WMoO6 in R3m; GGA-PBEsol; volume per atom 14.0 Å3/atom
CdN2Si in I-42d, under biaxial strain of -1.2% in the (001) plane; GLLB-SC; calculated bandgap energy 3.06 eV